Computed values

## LaI2Br (Cmc21), (041) surface
r2SCAN+rVV10 results
surface energy: 0.17 J/m2

## orthorhombic Sr$_{2}$Ga$_{2}$O$_{5}$ (Pbca), (100) surface
r²SCAN results
surface energy: 1.04 J/m2

## trigonal SrBi$_{2}$O$_{6}$ (P$\bar{3}$1m)
AMSET without the carriers' screening of phonons (r2SCAN's bands fitted to HSE06's, with spin-orbit coupling) results
mobility of electrons at 900 K by AMSET: 7 cm²/(V s)
peak power factor with electrons at 900 K by AMSET: 2.1 μW/(cm K²)
Seebeck coefficient with 10¹⁹ electrons per cm³ at 900 K by AMSET: -322 μV/K
peak figure of merit with electrons at 900 K for an assumed lattice: 0.17
mobility of electrons at 900 K by AMSET along the second-best axis: 8 cm²/(V s)
rate at which polar phonons scatter electrons in the pure crystal at 900 K: 505.6 per ps

## monoclinic Ag$_{2}$Ga$_{2}$Se$_{3}$S (C2)
r2SCANh results
calculated least direct gap: 1.68 eV
calculated band gap with spin-orbit coupling: 1.65 eV
density: 5.43 g/cm³
energy above competing phases: 2 meV/atom

## orthorhombic Ca$_{2}$Pd$_{3}$ (Immm), (112) surface
r2SCAN+rVV10 results
work function: 3.56 eV

## orthorhombic TlIn$_{2}$GaTe$_{4}$ (I222)
r²SCAN results
density: 6.46 g/cm³
energy above competing phases: 57 meV/atom
cohesive energy: 2.77 eV/atom

## tetragonal ZnBeSe$_{2}$ (I$\bar{4}$2d)
HSE results
remark: with a line 71% as strong at 121 cm⁻¹
strongest Raman line above 50 cm⁻¹ in HSE06: 189 cm⁻¹

## In4Se3S (R3m)
G₀W₀@r2SCAN (with r2SCAN's spin-orbit coupling added) results
calculated least direct gap by G0W0 with spin-orbit coupling: 1.50 eV
calculated excess of the least direct gap over the band gap by G0W0 with spin-orbit coupling: 0.00 eV

## tetragonal Na$_{2}$BaSnS$_{4}$ (I$\bar{4}$2m)
r²SCAN results
shear modulus: 13 GPa
Young's modulus: 34 GPa

## HT-clinoenstatite magnesium metasilicate
r²SCAN results
shear modulus: 68 GPa
Young's modulus: 172 GPa
lab value: MgSiO3 (bridgmanite (perovskite)): shear modulus 175 GPa (polycrystal, 298 K, Brillouin scattering); MgSiO3 (phase not stated): Young's modulus 90 GPa (ceramic)

## Ba2NbS4 (I4/mmm)
r²SCAN results
density: 4.47 g/cm³
energy above competing phases: 25 meV/atom
cohesive energy: 5.11 eV/atom
states at Fermi level: 0.29 per eV per atom

## orthorhombic MgZn$_{2}$S$_{3}$ (Cmc2$_{1}$)
r²SCAN results
density: 3.37 g/cm³
energy above competing phases: 17 meV/atom
cohesive energy: 3.45 eV/atom

## half-Heusler yttrium platinum bismuthide
r2SCAN+rVV10 results
width of the hyperbolic range of photon energy: 0.00 eV
chroma C*: 3
lightness L*: 76
redness a*: 0.00
yellowness b*: -3
share of sunlight that a flat surface absorbs: 54 %

## Hf3SnN (Cmcm)
GGA-PBEsol results
density: 12.85 g/cm³
energy above competing phases: -10 meV/atom
states at Fermi level: 0.51 per eV per atom

## tetragonal Nb$_{5}$Si$_{4}$ (P4$_{1}$2$_{1}$2), (100) surface
r²SCAN results
work function: 4.35 eV

## orthorhombic YZr$_{3}$Ir$_{2}$ (Pmc2$_{1}$)
r²SCAN results
formation energy: -0.78 eV/atom

## cubic Pd$_{7}$Cu (Fm$\bar{3}$m)
r²SCAN results
remark: the magnetic order is undecided
largest atomic moment: 0.27 μB
magnetisation: 0.18 T
size of the spin polarisation at Fermi level: 25 %
lead of parallel spins over the best other order: 4 meV per magnetic atom

## orthorhombic RbPbAsO$_{4}$ (Pnma)
r2SCAN+rVV10 results
bulk modulus: 32 GPa

## tetragonal Y$_{5}$Ir$_{4}$Ge$_{10}$ (P4/mbm), (111) surface
r²SCAN results
surface energy: 1.41 J/m2

## K14In4O13 (P21/c)
r2SCAN+rVV10 results
density: 3.22 g/cm³
energy above competing phases: 20 meV/atom
cohesive energy: 3.52 eV/atom

## orthorhombic Ho$_{2}$HgPb$_{3}$ (Amm2)
r²SCAN results
width of the hyperbolic range of photon energy: 0.00 eV
chroma C*: 2
lightness L*: 82
redness a*: 0.00
yellowness b*: 2
least plasma energy over polarisations: 3.96 eV

## BiRuTe (P21/c)
r2SCAN+rVV10 results
volume: 23.3 Å³/atom

## rhombohedral ZnScGaO$_{4}$ (R3m)
r2SCAN, at 300 K with vibrations results
volume at 300 K with vibrations by r2SCAN: 11.37 Å³ per atom

## ZnGa2GeN4 (I-42m)
Boltzmann equation in r2SCAN results
share of the lattice thermal conductivity that is tunnelling between modes at 300 K by the Boltzmann equation in r2SCAN: 0.22 %
ratio of the best direction's lattice thermal conductivity to the worst's at 300 K by the Boltzmann equation in r2SCAN: 1.05
lattice thermal conductivity in its worst direction at 300 K by the Boltzmann equation in r2SCAN: 84.70 W/(m K)
mean width of the phonons, as a share of their frequency, at 300 K by the Boltzmann equation in r2SCAN: 0.39 %
mean lattice thermal conductivity at 300 K by the Boltzmann equation in r2SCAN: 86.00 W/(m K)